First-principles data

tetragonal ScZrRuAg in P4mm / HSEsol+SOC / density of states within about 0.2 eV of the Fermi energy 0.624 states/eV per atom / average Fermi velocity 4.011 10⁵ m/s
(11-20)-oriented rhombohedral BaSrPdAl surface in R3m, 11.0 Å thick film / r2SCAN+D3(BJ) / density of states within about 0.2 eV of the Fermi energy 0.923 states/eV per atom
monoclinic Sc4BBrCl4 in C2/m / DFT (PBEsol) / density of states within about 0.2 eV of the Fermi energy 0.432 states/eV per atom / isotropic shear modulus μ (Hill approximation) 27.15 GPa / Hill-averaged Young's modulus 65.41 GPa / polycrystalline Poisson's ratio ν (Hill average) 0.205 / longitudinal sound speed in the polycrystalline material 4.697 km/s / v_t (polycrystal) 2.861 km/s
(10-10)-oriented trigonal Pt3Cu2 surface in P-3m1, 4.7 Å thick film / hybrid DFT (HSE06) / density of states within about 0.2 eV of the Fermi energy 0.572 states/eV per atom
TaSn2S6 in C2/m, sheet, 2 layers / BEEF-vdW / density of states within about 0.2 eV of the Fermi energy 0.188 states/eV per atom
(100)-oriented orthorhombic SrLa5Ag6 surface in Cmmm, 8.0 Å thick film / SOGGA / density of states within about 0.2 eV of the Fermi energy 1.090 states/eV per atom
(0001)-oriented trigonal Pt7Au2 surface in P-31m, 20.6 Å thick film / vdW-DF-C09 / density of states within about 0.2 eV of the Fermi energy 1.413 states/eV per atom
Ti3NSe in Cmcm / hybrid DFT (HSE06) / density of states within about 0.2 eV of the Fermi energy 0.460 states/eV per atom
tetragonal PdAu4Ag4 in I4/mmm / optPBE-vdW / density of states within about 0.2 eV of the Fermi energy 0.252 states/eV per atom
YbZnPb, (10-10) surface slab, about 8 Å thick, with mercury in place of the outermost zinc / DFT (PBEsol) (remark: doubtful) / density of states within about 0.2 eV of the Fermi energy 2.316 states/eV per atom
Fe2Co2Al7 in C2/m, (010) surface, 11.1 Å film / HSE03 / density of states within about 0.2 eV of the Fermi energy 0.240 states/eV per atom / spin polarisation near the Fermi level -0.36 % / largest local magnetic moment (spin contribution) 2.655 μB
CrB-type ScSi in Cmcm, (100) surface, 7.9 Å film / hybrid DFT (HSE06) / density of states within about 0.2 eV of the Fermi energy 0.639 states/eV per atom
(100)-oriented tetragonal USbS surface in P4/nmm, 6.0 Å thick film / DFT (LDA) / density of states within about 0.2 eV of the Fermi energy 2.304 states/eV per atom / spin polarisation near the Fermi level 84.45 % / largest local magnetic moment (spin contribution) 1.894 μB
CeRuAsO in P4/nmm, (101) surface, 10.8 Å film / DFT (r2SCAN) / density of states within about 0.2 eV of the Fermi energy 1.716 states/eV per atom / spin polarisation near the Fermi level 83.74 % / largest local magnetic moment (spin contribution) 0.665 μB
(100)-oriented tetragonal SrCuGaN surface in P4/nmm, 3.7 Å thick film / DFT (PBEsol) (remark: doubtful) / density of states within about 0.2 eV of the Fermi energy 0.313 states/eV per atom
MgLaY, (100) surface slab, approximately 8 Å thick / DFT (PBEsol) / density of states within about 0.2 eV of the Fermi energy 1.388 states/eV per atom
(110)-oriented tetragonal ordered TaW0.2Mo0.8 surface in P4/mmm, 9.0 Å thick film / HISS (remark: doubtful) / density of states within about 0.2 eV of the Fermi energy 0.506 states/eV per atom
(110)-oriented tetragonal RuNi4Al5 surface in P4/mmm, 8.2 Å thick film / DFT (PBEsol) / density of states within about 0.2 eV of the Fermi energy 0.579 states/eV per atom
(010)-oriented orthorhombic Y2Ni2Sn surface in Immm, 11.1 Å thick film / DFT (LDA) / density of states within about 0.2 eV of the Fermi energy 0.743 states/eV per atom
(110)-oriented orthorhombic AuCu2Zn surface in Pmmm, 4.4 Å thick film / DFT (PBEsol) (remark: doubtful) / density of states within about 0.2 eV of the Fermi energy 0.381 states/eV per atom
monoclinic CrP2 in C2/m / DFT (LDA) / density of states within about 0.2 eV of the Fermi energy 0.262 states/eV per atom
(100)-oriented orthorhombic ErPt surface in Pnma, 3.5 Å thick film / DFT (PBEsol) / density of states within about 0.2 eV of the Fermi energy 3.894 states/eV per atom / spin polarisation near the Fermi level -88.48 % / largest local magnetic moment (spin contribution) 2.497 μB
CoCu2Al4, (100) surface slab, ca. 12 Å thick, in the ordered crystal's own setting / DFT (r2SCAN) / density of states within about 0.2 eV of the Fermi energy 0.489 states/eV per atom
CaCo2P2, (100) surface slab, ~8 Å thick, indexed on the ordered crystal's axes, outermost Ca replaced by Ba / hybrid DFT (HSE06) / density of states within about 0.2 eV of the Fermi energy 0.428 states/eV per atom
TiRhGe, (11-20) film, about 9 Å thick (on the ordered crystal's own axes) / DFT (PBEsol) / density of states within about 0.2 eV of the Fermi energy 0.828 states/eV per atom
(11-20)-oriented hexagonal ScAuSi surface in P-6m2, 8.4 Å thick film / DFT (LDA) / density of states within about 0.2 eV of the Fermi energy 0.564 states/eV per atom
Co2AuCu3Sn6 in P312, (11-20) surface, 10.6 Å film / rMS-RPBEl / density of states within about 0.2 eV of the Fermi energy 0.640 states/eV per atom
(100)-oriented orthorhombic Ni2AgSn surface in Ama2, 8.8 Å thick film / DFT (PBEsol) / density of states within about 0.2 eV of the Fermi energy 0.732 states/eV per atom
(101)-oriented tetragonal Fe2Co2Pd surface in I4/mmm, 10.9 Å thick film / DFT (PBEsol) / density of states within about 0.2 eV of the Fermi energy 0.857 states/eV per atom / spin polarisation near the Fermi level -50.65 % / largest local magnetic moment (spin contribution) 2.991 μB
BaCuGa2 in Cmcm / DFT (r2SCAN) / density of states within about 0.2 eV of the Fermi energy 0.437 states/eV per atom / isotropic shear modulus μ (Hill approximation) 28.68 GPa / Hill-averaged Young's modulus 72.76 GPa / polycrystalline Poisson's ratio ν (Hill average) 0.268 / longitudinal sound speed in the polycrystalline material 3.826 km/s / v_t (polycrystal) 2.153 km/s
TiV2, (10-10) surface slab, about 13 Å thick, with tantalum in place of the outermost vanadium / optB88-vdW / density of states within about 0.2 eV of the Fermi energy 1.613 states/eV per atom
(100)-oriented tetragonal Sr4Au2N surface in I4/mmm, 10.1 Å thick film / DFT (PBEsol) (remark: doubtful) / density of states within about 0.2 eV of the Fermi energy 0.486 states/eV per atom